DFT results

Calculations on K3CuO2I [#11] with r²SCAN (remark: the magnetic order is undecided) yield a total magnetic moment per atom of 0.00 μB/atom.
With r²SCAN, we obtain for SrCuSi [#187] a cell volume per atom of 22.6 A^3/atom.
With r²SCAN, we obtain for perovskite NdCuO3 [Pnma] (remark: 4f moments left out) a total magnetic moment per atom of 0.00 μB/atom.
With GGA-PBE, we obtain for cinnabar HgTe an enthalpy of formation of -0.12 eV atom⁻¹. When HgTe (F-43m) is measured, the formation enthalpy is -7.6 kcal/mol (298 K).
With r2SCAN+U, we obtain for Li3FeMoO5 [#4] a ρ of 4.51 g cm⁻³ and a decomposition energy (negative if stable) of 26 meV/atom.
Calculations on BaCdCo2O5 [#99] with r2SCAN+U yield a cell volume per atom of 12.3 A^3/atom.
Calculations on Mg3Ni2H12 [#115] with the learned potential PET-OMATPES, at its own relaxed structure and not DFT's yield a MLIP-relaxed volume of 7.41 A^3/atom, a formation energy from geometry optimization with a machine learning interatomic potential alone of -0.113 eV atom⁻¹ and an energy relative to competing phases after MLIP-only relaxation of 66 meV/atom.
Calculations on LiBiCu2O4 [#123] with r2SCAN+rVV10 yield a maximum on-site magnetic moment of 0.48 Bohr magnetons, a saturation magnetization of 0.00 T and a ferromagnetic stabilization energy relative to the lowest competing magnetic order of -39.3 meV per magnetic atom.
Calculations on CsCdBS3 [#39] with HSE yield a calculated minimum vertical gap between the valence and conduction bands of 3.33 eV.
Calculations on Ti3In [#221] with r²SCAN yield a maximum on-site magnetic moment of 1.25 Bohr magnetons, a saturation magnetization of 0.72 T, an absolute DOS spin polarization at EF of 27 % and a ferromagnetic stabilization energy relative to the lowest competing magnetic order of 22.8 meV per magnetic atom.
With r²SCAN, we obtain for La3WN5 [#38] a ρ of 7.89 g cm⁻³, a decomposition energy (negative if stable) of 56 meV/atom and a crystal binding energy relative to isolated atoms of 6.24 eV atom⁻¹.
Calculations on SrMnPt2(CN)4 [C2/m] with r²SCAN yield an enthalpy of formation of -0.12 eV atom⁻¹.
With GGA-PBE, we obtain for CrTiV3N5 [#38] a ρ of 6.16 g cm⁻³, a decomposition energy (negative if stable) of 53 meV/atom, a crystal binding energy relative to isolated atoms of 6.28 eV atom⁻¹ and an electronic density of states at the Fermi level N(EF) of 0.24 per eV per atom.
Calculations on NaLaS2 [#164] with r2SCAN+rVV10 yield a ρ of 3.69 g cm⁻³, a decomposition energy (negative if stable) of 30 meV/atom and a crystal binding energy relative to isolated atoms of 4.98 eV atom⁻¹.
With HSE, we obtain for LaAcS3 [Pnma] a calculated minimum vertical gap between the valence and conduction bands of 1.94 eV.
Calculations on Mg2Mn2Fe6As5 [P4] with r²SCAN yield a calculated electronic band gap of 0.00 eV.
With r²SCAN, we obtain for Ca2Ag [#62] a ρ of 3.42 g cm⁻³, a decomposition energy (negative if stable) of 11 meV/atom, a crystal binding energy relative to isolated atoms of 2.57 eV atom⁻¹ and an electronic density of states at the Fermi level N(EF) of 0.70 per eV per atom.
With r2SCAN+rVV10, we obtain for Mn2Rh3Ge [#164] a cell volume per atom of 13.6 A^3/atom.
Calculations on CoFe8Ga3O16 [#1] with r2SCAN+U yield a cell volume per atom of 10.7 A^3/atom.
With r2SCAN+U, we obtain for Mn5O8 [#166] a saturation magnetization of 1.59 T and a ferromagnetic stabilization energy relative to the lowest competing magnetic order of 3 meV per magnetic atom.
With PBEsol+DMFT at 600 K with a fixed double counting, paramagnetic, we obtain for spinel FeCr2S4 (double counting: fixed, kelvin: 600) a paramagnetic DMFT band gap of 0.0 eV, a largest dynamically screened local magnetic moment along a single axis in the paramagnetic phase (DMFT) of 3.2 Bohr magnetons and a max. local √⟨m_z²⟩ (DMFT) of 3.32 Bohr magnetons.
Calculations on La9Co [P-3m1] with r²SCAN yield a maximum on-site magnetic moment of 1.62 Bohr magnetons, a saturation magnetization of 0.05 T and an absolute DOS spin polarization at EF of 2 %.
With r2SCAN+rVV10, we obtain for TlBiSe2 [#166] a ρ of 7.91 g cm⁻³, a decomposition energy (negative if stable) of 85 meV/atom and a crystal binding energy relative to isolated atoms of 3.00 eV atom⁻¹.
Calculations on Li2V8O5N5 [P-6m2] with r²SCAN yield a cell volume per atom of 8.3 A^3/atom.
Calculations on cubic antifluorite K2IrCl6 with r2SCAN+rVV10 yield a ρ of 3.62 g cm⁻³, a decomposition energy (negative if stable) of -66 meV/atom and a crystal binding energy relative to isolated atoms of 3.41 eV atom⁻¹.
With r²SCAN, we obtain for CeCd [#123] a maximum on-site magnetic moment of 1.22 Bohr magnetons, a saturation magnetization of 0.00 T, an absolute DOS spin polarization at EF of 0.0 % and a ferromagnetic stabilization energy relative to the lowest competing magnetic order of -5 meV per magnetic atom.
Calculations on K3YIr2O9 [P-3m1] with HSE yield an enthalpy of formation of -1.43 eV atom⁻¹.
Calculations on KSnBi [P63mc] with r²SCAN yield a total magnetic moment per atom of 0.00 μB/atom.
Calculations on NaCo3CrS5 [#160] with r²SCAN yield a ρ of 3.81 g cm⁻³, a decomposition energy (negative if stable) of 30 meV/atom and a crystal binding energy relative to isolated atoms of 4.13 eV atom⁻¹.
Calculations on CaAl2O4 [#63] with HSE yield a calculated electronic band gap of 6.27 eV.
Calculations on AcBC2N2 [#2] with GGA-PBEsol yield a total magnetic moment per atom of 0.00 μB/atom.
With r²SCAN, we obtain for KLaTiTcO6 [P1] a ρ of 5.76 g cm⁻³, a decomposition energy (negative if stable) of 9 meV/atom and a crystal binding energy relative to isolated atoms of 6.08 eV atom⁻¹.